PET-OMAD-S+D3(BJ) (machine-learned potential) predicts that Mo$_{3}$Se$_{5}$Te in Cm, No. 8 has a ΔH$_{f}$ of -0.62 eV per atom.
r²SCAN gives Cd$_{3}$HgZnTe$_{5}$ in Cm, No. 8 (remark: doubtful: it includes the strain energy of another functional's geometry) a ΔH$_{f}$ of -0.48 eV per atom.
rev-vdW-DF2 predicts that ordered PdGe$_{0.5}$Si$_{0.5}$ in Pmn2$_{1}$, No. 31 (remark: doubtful: it includes the strain energy of another functional's geometry) has a ΔH$_{f}$ of -0.50 eV per atom.
LDA gives ordered Mg$_{0.2}$Zn$_{0.8}$S in Imm2, No. 44 (remark: doubtful: it includes the strain energy of another functional's geometry) a ΔH$_{f}$ of -0.95 eV per atom.
PBEsol gives Ti$_{4}$Ni$_{4}$SiGe$_{3}$ in P$\bar{4}$3m, No. 215 a ΔH$_{f}$ of -0.76 eV per atom.
r²SCAN gives HgZn3Te3Se in Cm a ΔH$_{f}$ of -0.49 eV per atom.
PBEsol predicts that Hg2ZnTe2S in Cm (remark: doubtful: it includes the strain energy of another functional's geometry) has a ΔH$_{f}$ of -0.24 eV per atom.
RPBE+D3 gives In$_{2}$B in Pnnm, No. 58 (remark: doubtful: it includes the strain energy of another functional's geometry) a ΔH$_{f}$ of 0.59 eV per atom.
PBEsol predicts that Al$_{4}$AsP$_{3}$O$_{16}$ in I$\bar{4}$, No. 82 has a ΔH$_{f}$ of -2.55 eV per atom.
PBE+D3(BJ) gives a sheet of WTe2 in Pmn21 (1 layer) a ΔH$_{f}$ of 0.04 eV per atom.
vdW-DF-cx gives WMoIrCo2Cu3 in Pm (remark: doubtful: it includes the strain energy of another functional's geometry) a ΔH$_{f}$ of 0.12 eV per atom.
rev-vdW-DF2 gives MoSeTe in P6$_{3}$mc, No. 186 a ΔH$_{f}$ of -0.45 eV per atom.
revPBE predicts that Sr$_{2}$TiNbO$_{6}$ in Fm$\bar{3}$m, No. 225 (remark: doubtful: it includes the strain energy of another functional's geometry) has a ΔH$_{f}$ of -2.98 eV per atom.
MACE-MPA-0 (machine-learned potential) predicts that Hf$_{2}$SiGeO$_{8}$ in Fmm2, No. 42 has a ΔH$_{f}$ of -2.86 eV per atom.
RPBE predicts that ordered Ge$_{0.75}$Sn$_{0.25}$ in Pmn2$_{1}$, No. 31 has a ΔH$_{f}$ of 0.04 eV per atom.
r²SCAN gives Ga$_{6}$AlInP$_{8}$ in Pm, No. 6 (remark: doubtful: it includes the strain energy of another functional's geometry) a ΔH$_{f}$ of -0.51 eV per atom.